First-principles data

compound & space group & system & measured & method & remark & result \\
\hline
BaSeS(010) surface & Cc, no. 9 & film thickness 4.9 Å & - & PBE & - & γ_surf 0.35 J/m2 \\
InGaS3 & R3c & - & - & PBE & - & calculated HOMO-LUMO gap 0.137 eV \\
Mg2SSe(11-20) surface & R-3m, no. 166 & film thickness 7.5 Å & - & PBE & - & electron affinity (EA) 3.58 eV \\
Hf3Sb2S3(10-10) surface & P-62m, no. 189 & film thickness 12.5 Å & - & PBEsol & - & avg. NN distance r_NN 2.522 Å; z_max − z_min of the slab's atomic positions 10.96 Å; smallest interatomic separation 2.282 Å \\
beta-zirconium nitride iodide & - & neutral nitrogen vacancy, periodic cell with 24 atoms & - & r2SCAN+D3(BJ) & doubtful & net spin magnetic moment per cell 0.122 μB; highest spin magnetic moment among all atomic sites 0.014 μB \\
In2GaSeS3 & P3m1 & sheet, 1 layer & - & r2SCAN+D3(BJ) & - & E_f -0.62 eV per atom \\
PtPdTe4 & C2/m & - & - & PET-MAD-S 1.6 (machine-learned potential) & - & Voigt–Reuss–Hill shear modulus 22.75 GPa; Young's modulus E in the Hill approximation 57.06 GPa \\
disodium triselenide (Na2Se3) & Cmc21, no. 36 & - & - & PBEsol & - & m_e* 0.32 m_e \\
boron nitride (BN) & - & silicon dopant on a nitrogen site in a sheet, sublattice concentration 1/16 & - & PBEsol & - & substitution energy E_sub 7.92 eV \\
RuIr(110) surface & P4/mmm, no. 123 & film thickness 5.7 Å & - & PBE & - & avg. NN distance r_NN 2.648 Å; z_max − z_min of the slab's atomic positions 3.682 Å; smallest interatomic separation 2.642 Å \\
fcc cobalt metal & - & neutral lattice vacancy, 27 atoms per supercell, pure elements as reference & Co (fcc, Fm-3m): vacancy formation energy 1.25 eV (polycrystal, 833 to 1333 K, inferred from quenched-in internal friction, attribution to single vacancies uncertain, quenching) & PET-OMat-S (machine-learned potential) & - & ΔE_f 1.77 eV \\
ScInAlN3 & P-3m1 & - & - & PBE0 & - & calculated largest spacing between adjacent energy levels near the Fermi level 3.640 eV; calculated HOMO-LUMO gap 3.640 eV \\
ditantalum pentoxide (Ta2O5) & Cmmm, no. 65 & phosphorus dopant on an oxygen site (site 3 of 3), 10% P-doped & - & PBE & - & net spin magnetic moment per cell 1 μB; highest spin magnetic moment among all atomic sites 0.430 μB \\
Nowotny–Juza lithium zinc phosphide(110) surface & - & film thickness 14.2 Å & - & PBE0@PBE & - & electron affinity (EA) 2.47 eV \\
Ni2AuSn & - & (110) slab, ca. 9 Å thick, outermost tin exchanged for bismuth & - & PBE & - & vacuum work function 4.37 eV \\
beta-Sn & I41/amd & (100) surface, 5.9 Å film & Sn (I41/amd): mean surface energy 0.685 J/m² (solid-vapour, at the melting point) & PBEsol & doubtful: it includes the strain energy of another functional's geometry & γ_surf 0.43 J/m2 \\